Computed values

Task: estimate the r2SCAN+D3(BJ)-ATM result for a neutral indium monovacancy in rhombohedral ordered In0.2Al0.8P0.8As0.2 [R3m] (40-atom cell) (remark: doubtful: the moment doesn't fit the electron count, so bands are partly filled on this k-mesh).
Answer: total spin moment per cell 1.144 μ_B and largest local spin magnetic moment μ_spin 0.441 μ_B

Task: estimate the HSE06 result for a substitutional niobium impurity at the titanium site in monoclinic TiSi2 [C2/c] (1 in 10) (remark: doubtful: it includes the strain energy of another functional's geometry).
Answer: substitutional energy 0.31 eV

Q: What does rev-vdW-DF2 give for tetragonal BiOCl [P4/nmm]?
A: The conduction-band effective mass is 0.38 mₑ.

Task: estimate the r2SCAN result for the (1 0 0) tetragonal MoRh2Cu surface [I4/mmm] (3.8 Å film).
Answer: near-Fermi-level density of states (DOS, window half-width ≈ 0.2 eV) 1.366 states/eV per atom

Task: estimate the r2SCAN result for the (0 1 0) orthorhombic Ru5Pt2 surface [Immm] (5.7 Å film).
Answer: work function Φ 4.96 eV

Task: estimate the PBEsol+DMFT result for a substitutional gold impurity at the iron site in hexagonal Hf2Fe3Pt [P6_3/mmc] (1 in 18).
Answer: max. long-lived d moment (PM state) 0.942 μ_B and max. instantaneous d moment 2.010 μ_B

Q: What does MS-PBEl give for a substitutional antimony impurity at the silicon site (site 4 of 5) in trigonal MoSi5C6 [P3m1] (1 in 20)?
A: The near-Fermi-level density of states (DOS, window half-width ≈ 0.4 eV) is 0.207 states/eV per atom.

Q: What does r2SCAN+rVV10 give for tetragonal Ba2CuO4 [I4/mmm]?
A: The near-Fermi-level density of states (DOS, window half-width ≈ 0.4 eV) is 0.537 states/eV per atom.

Task: estimate the r2SCAN result for the (110) surface of Ti2TaFe [P4/mmm] (12.6 Å film).
Answer: work function Φ 4.30 eV

Q: What does r2SCAN give for orthorhombic YbCuPbSe3 [Cmcm]?
A: The cell length a is 4.004 Å, the b is 13.64 Å and the lattice parameter c is 10.63 Å.

Q: What does LDA give for Rh6CoNiAl8 [I4/mmm] (remark: doubtful: it includes the strain energy of another functional's geometry)?
A: The E_form is -1.00 eV atom⁻¹.

Q: What does HSE06 give for CaPbSn2TeS3 [C2/m] (remark: doubtful: it includes the strain energy of another functional's geometry)?
A: The formation energy referenced to the Imma phases of CaPbSn2Te4 and CaPbSn2S4 is 80.31 meV/atom.